Within HSE06, Al3Cu5In2O10 in C2/m is found to have a formation energy of -1.75 eV/atom.

Cr2O5Ti in Cmcm was studied in r2SCAN+U, where its formation energy equals -2.68 eV/atom.

Within r2SCAN+rVV10, Ti2VFe6AlSi2 in Immm is found to have a formation energy of -0.46 eV/atom.

CuIMgS9Zn8 in Pmc21 was studied in r2SCAN+rVV10, where its formation energy equals -0.93 eV/atom.

Within r²SCAN, NbNiSi in Pnma is found to have a formation energy of -0.76 eV/atom.

B2Ba2IrN2Pd in P-4m2 was studied in r²SCAN, where its formation energy equals -0.83 eV/atom.

Within r2SCAN+rVV10, GeHf2InTe2 in P63/mmc is found to have a formation energy of -0.66 eV/atom.

Mo4O3Zr9 in P63/mmc was studied in r²SCAN, where its formation energy equals -1.18 eV/atom.

K2N2Ti in Ibam was studied in r²SCAN, where its formation energy equals -0.86 eV/atom.

Ge15PbSb32Zn16 in P-4 was studied in HSEsol, where its formation energy equals -0.04 eV/atom.

O3PtSr in Pnma was studied in r²SCAN, where its formation energy equals -1.71 eV/atom.

Ta2Re in I4/mmm was studied in r²SCAN, where its formation energy equals -0.41 eV/atom.

Within r2SCAN+U, CrLu2O6 in P21/m is found to have a formation energy of -2.98 eV/atom.

InP3PtSi4 in P1 was studied in PBEsol, where its formation energy equals -0.23 eV/atom.

BaGe4H3La3Mg2Sc2 in P4/nmm was studied in r²SCAN, where its formation energy equals -0.77 eV/atom.

GeO4W in C2/m was studied in r2SCAN+rVV10, where its formation energy equals -2.01 eV/atom.

Within r²SCAN, CoIrN4I3 in Cmmm is found to have a formation energy of 0.02 eV/atom.

BaIn2Pd in Cmcm was studied in r²SCAN, where its formation energy equals -0.69 eV/atom.

L21 Pt2ScSn was studied in r²SCAN, where its formation energy equals -0.93 eV/atom.

CuHg2Pt2 in Cmmm was studied in LDA, where its formation energy equals -0.06 eV/atom.

GdO16WZr6 in I422 was studied in HSEsol, where its formation energy equals -3.43 eV/atom.

Within r²SCAN, CoIr in P-3m1 is found to have a formation energy of 0.06 eV/atom.

Within r²SCAN, Ni3Cu in I4/mmm is found to have a formation energy of 0.04 eV/atom.

AuHgNb4W2 in Pmma was studied in r²SCAN, where its formation energy equals 0.03 eV/atom.

CuS2O7 in C2/c was studied in r2SCAN+U+rVV10, where its formation energy equals -1.30 eV/atom.

Within r²SCAN, SrIr2P2 in P3221 is found to have a formation energy of -1.04 eV/atom.

Within r2SCAN+rVV10, As4Ba4O3Zn5 in Pmna is found to have a formation energy of -1.45 eV/atom.

Within r²SCAN, Y3W2SbO12 in Pc is found to have a formation energy of -2.92 eV/atom.

Within r²SCAN, AlNbPt in Cmcm is found to have a formation energy of -0.78 eV/atom.

Ca3Li3Mg17Nd3Zn3 in R3m (spin-unpolarized) was studied in r²SCAN, where its formation energy equals -0.12 eV/atom.

fcc Hg (spin-unpolarized) was studied in r²SCAN, where its formation energy equals 0.02 eV/atom.

Ni2Si2Zr in I4/mmm was studied in r²SCAN, where its formation energy equals -0.84 eV/atom.